| formula | case | theory | on-site IFC of Cl (softest axis) [eV/Å²] | on-site force constant of Cl along the intermediate principal axis [eV/Å²] | on-site IFC of Cl (stiffest axis) [eV/Å²] |
|---|---|---|---|---|---|
| 2H-AlN | substitutional Cl impurity at the N site (Cl_N), neutral, Cl relaxed off-center | GGA-PBEsol | 6.9 | 6.9 | 23.5 |
| beta-SiC | interstitial Cl (Cl_i), defect charge of +1 | r²SCAN | 6.0 | 21.5 | 56.3 |